Simulation summary

According to transition-state theory on r²SCAN+rVV10, the reaction O-TiCl3* + H2O → O-TiCl2(OH)* + HCl (co-reactant's ligand exchange; following O-H* + TiCl4 → O-TiCl3* + HCl; the grafted Ti is bonded to one O and one OH of the surface) on amorphous HfO$_2$ with 6.7 × 10¹⁴ OH groups/cm² (computational cell spanning 1.19 nm^2) (remark: this method missed its lab check on barriers; one patch of a glass that a learned potential made; the products lie above the transition state) has a log10 of the first-order rate constant in s⁻¹ for barrier crossing from the adsorbed state at 300 °C of 8.1 and a log10 of the first-order rate constant in s⁻¹ for barrier crossing from the adsorbed state at 400 °C of 8.7.

According to LAK on r²SCAN geometries, an In atom (with a share of the trapped electrons; neighbours O at 2.04, 2.17, 2.22 and 2.44 Å; nearest metal Ga at 2.79 Å; 1.78 Å from the defect) at an O vacancy with one H 4.3 Å away (charge -1; as H on metal; the missing O was bonded to 1 In and 2 Ga; the metals nearest to the vacant site are Ga at 1.6 Å, Ga at 1.7 Å, In at 1.8 Å, Ga at 2.7 Å and Ga at 4.2 Å) in a-In-Ga-O (cation ratio In:Ga = 1:1) (remark: such values missed their lab check, which had only other elements; a learned potential made the glass; metals trap two of the electrons, and in HSE06 such forms are almost never as stable as charge +1) has a C_Q (e²qQ/h) of ¹¹⁵In of 238 MHz and an EFG tensor asymmetry of 0.63.

According to rev-vdW-DF2 on r²SCAN+rVV10 geometries, the reaction Ta-N + HBr → Ta-Br + H-N of one molecule with one Ta-N bond in amorphous Ta3N5 (at one 1.93 Å bond picked for a low transition state, with the attacked Ta bonded to 6 N, and the leaving N to 2 Ta at an angle of 145° to the bond) (remark: the same calculation in r2SCAN+rVV10 missed its lab check on reaction energies; a learned potential made the glass; other bonds change too; the search is unsure in glasses with a metal; the molecule falls apart with no barrier; the attacked bond doesn't fully break) has an energy change on reaction, starting from the free gas and the gas-free glass (negative when favoured) of 0.16 eV.

According to rev-vdW-DF2//r²SCAN+rVV10, WF$_6$ on α-quartz SiO$_2$(0001) with 9.7 F per nm² (molecularly adsorbed at 0.70 per nm²) (remark: not checked against measurements) has an energy of adsorption, negative when adsorption is favorable of -0.18 eV.

According to PBEsol on r²SCAN geometries, vacancy-mediated Li diffusion in TiRu in Pm$\bar{3}$m (replacing titanium, with a titanium-site vacancy as its partner) (remark: the same calculation in r2SCAN missed its lab check; may not be converged with the cell's size; an upper bound) has a Q at fixed vacancy concentration of 3.22 eV.

According to r²SCAN+rVV10, a single Co adatom on monolayer h-BN under 3% of biaxial tension (remark: this method missed its lab check on metal adatoms) has an adatom adsorption energy, E$_{ads}$ = E(slab+atom) − E(slab) − E(atom) of -0.867 eV.

According to HSE06 on r²SCAN geometries, a Ga atom (bonded to 4 O; 3.96 Å from the defect) at interstitial H (charge -1; as H on metal; nearest metals Ga at 1.6 Å, Zn at 1.8 Å, Ga at 3.0 Å, Ga at 3.1 Å and Ga at 3.2 Å) in a-Ga-Zn-O (cation ratio Ga:Zn = 2:1) (remark: such values missed their lab check; a learned potential made the glass; usually not the lowest form at this charge; includes a lasting rearrangement of the glass) has a gallium-71 quadrupolar coupling C_Q of 18.3 MHz.

According to r²SCAN on rescaled RPBE geometries, the Br–vacancy complex in cobalt in Fm$\bar{3}$m (FM, Br coordinated by 12 Co, including the vacancy formation energy, relative to Br$_2$ gas) (remark: not checked against measurements; this functional tends to overestimate metals' moments) has a solution energy without ZPE correction of 3.55 eV and a solution energy including RPBE zero-point energy of 3.55 eV.

According to r²SCAN-D4//ωB97X-D3(BJ), the ligand-exchange pathway from WOCl$_4$ + GeH$_4$ to WH(O)Cl$_3$ + GeH$_3$Cl in the gas phase (remark: not checked against measurements) has a ΔH$_r$(T = 298 K) of 22.1 kJ mol⁻¹.

At the DFT-HSE06 level, the (B$_{\mathrm{Ga}}$–Mn$_{\mathrm{Ga}}$) defect complex in α-gallium nitride (charge -1, spin 5/2, about C1 symmetry, nucleus: Mn with 4 N at 2.07 to 2.12 Å, part of the defect and with the most spin) (remark: transition-metal guests' couplings missed their lab check; the orbital term is left out, and may be large) shows an A$_{iso}$(⁵⁵Mn) of -106 MHz and a ⁵⁵Mn dipolar HFC constant (A∥ − A$_{iso}$)/2 of -0.64 MHz.

According to r²SCAN+rVV10, S at the coincidence interface of Ru(0001) with two sheets of graphene (most stable site, one solute atom per 0.82 nm², matched at 13:16 surface cells, rotated by 13.9°, graphene strained by -1% and -1%) (remark: an idealized interface, with no sites tried inside the graphene) has a shortest S-Ru distance from the solute of 2.37 Å, a shortest S-C distance from the solute of 3.21 Å, a QTAIM charge of the S solute of -0.59 e and a S solute Voronoi volume of 14.8 Å^3.

At the r²SCAN ΔSCF on HSE06 geometries level, a Ga atom (bonded to 3 O at 1.80 to 1.82 Å and 1 S at 2.25 Å; bonded to the added S; 1.0 Å into the amorphous InGaZnO4 from the interface) at an O vacancy with added S (charge 0; 1.6 Å into the amorphous InGaZnO4 from the interface) in a stack of amorphous Al2O3 on amorphous InGaZnO4 (remark: atoms' shifts narrowly missed their lab check; one small model of the interface) shows a Ga 2p chemical shift from the average binding energy in the bulk-like region of the amorphous InGaZnO$_4$ in the absence of the defect of -0.33 eV.